Simulation summary

| crystal | space group | system | functional | result |
|---|---|---|---|---|
| monoclinic CsSc$_{2}$Zr$_{2}$N$_{5}$ | P2$_{1}$/m | - | r²SCAN | energy of formation -1.7 eV/atom |
| orthorhombic SrSn$_{2}$Bi | Cmcm | neutral Bi monovacancy, Bi-rich limit | r2SCAN+rVV10 | defect formation energy 0.4 eV |
| tetragonal Cd$_{4}$MnTeSe$_{4}$ | I-4 | - | r2SCAN+rVV10 | density 5.47 g/cm³; energy above competing phases 16 meV/atom; cohesive energy 2.91 eV/atom |
| Ni12Sb3As2 | P2/m | - | r2SCAN+rVV10 | shear modulus 42 GPa; Young's modulus 118 GPa |
| CoNiSi2 | P21 | - | GGA-PBEsol | density 6.69 g/cm³; energy above competing phases 28 meV/atom; states at Fermi level 0.43 per eV per atom |
| orthorhombic BiIn$_{2}$O$_{3}$F$_{3}$ | Pca2$_{1}$ | - | r²SCAN | net moment 0.0 μB/atom |
| monoclinic Zn$_{2}$In$_{2}$GaAs$_{3}$Te$_{2}$ | C2 | - | r2SCAN+rVV10 | bulk modulus 58 GPa |
| CaB6 | Pm-3m | (111) surface | RPBE | adsorption energy of N by RPBE -0.47 eV |
| Cr3Si-type triniobium aluminide | - | - | r²SCAN | volume 17 Å³/atom |
| monoclinic AcRhSi$_{3}$(10-2) surface | C2/m | - | r²SCAN | work function 3.7 eV |
| triclinic K$_{5}$Tl(CN$_{2}$)$_{3}$(010) surface | P1 | - | r²SCAN | surface energy 0.3 J/m2 |
| rhombohedral NiMnAl$_{2}$O$_{6}$ | R3 | - | r2SCAN+U | bulk modulus 235 GPa |